First-principles data

## triclinic MgCdGe2P3As [P1]
r2SCAN results
remark: without LO-TO splitting
highest-frequency Γ mode without LO–TO splitting: 379 cm^-1

## tetragonal Ti3Ag [P4/mmm]
PBEsol results
remark: without LO-TO splitting
highest-frequency Γ mode without LO–TO splitting: 279 cm^-1

## tetragonal Si4CGe3 [P-4m2]
PET-OMat-S (machine-learned potential) results
remark: without LO-TO splitting
highest-frequency Γ mode without LO–TO splitting: 555 cm^-1

## tetragonal TiCu2Co2 [I4/mmm]
MACE-MPA-0 (machine-learned potential) results
remark: without LO-TO splitting
highest-frequency Γ mode without LO–TO splitting: 245 cm^-1